First-principles data

Formula; Symmetry; Functional; Remark; Result
Ni3S2; P-421m; DFT-r2SCAN; the magnetic order is undecided; "largest local moment 0.19 μ_B; μ0M 0.05 T; spin polarization ratio at the Fermi energy (absolute value) 8 %; E(lowest non-FM order) − E(FM) 1 meV per magnetic atom"
RbAgF₂; Pa-3; DFT-r2SCAN; -; V/N 20.4 Å3/atom
BeTi₂N₃; R3m; r2SCAN+rVV10; -; net spin moment 0.00 Bohr magnetons per atom
Cs₂LuCrS₄; R-3m; r2SCAN+rVV10; the magnetic order is undecided; net spin moment 0.38 Bohr magnetons per atom